Computed values

Calculations on CH3CH2I(ads) → C2H5(ads) + I(ads) on Ru(0001) at a PF3 precoverage of 2.9 nm⁻² (in-plane cell area 1.02 nm²) with rev-vdW-DF2 yield a length of the breaking C-I bond in the transition state of 2.52 angstrom, a ν_imag of the transition state (magnitude, slab frozen) of 237 cm⁻¹, a net Bader charge on the adsorbate in the activated complex of 0.12 e and a ZPE(TS) − ZPE(reactant state) of -0.08 eV.